DFT results

MoWSe₄ [No. 187], +0.5% biaxial strain in the (0001) plane; GFN1-xTB (tight binding); average volume per atom: 19.5 A^3/atom